According to hybrid DFT (HSE06), monoclinic C₄H₇I₂NTe₂ [Cc, No. 9] has a shortest bond length from I to its first coordination sphere of 2.773 Å and a longest I bond length in the first coordination shell of 3.558 Å. At the r2SCAN+D3(BJ) level, monoclinic C₄H₇I₂NS₂ [Cc, No. 9] shows a shortest bond length from I to its first coordination sphere of 2.649 Å and a longest I bond length in the first coordination shell of 3.271 Å. At the HSE06+D3 level, monoclinic C₃H₄I₂O₂ [P2₁/c, No. 14] shows a shortest bond length from I to its first coordination sphere of 2.133 Å and a longest I bond length in the first coordination shell of 2.143 Å.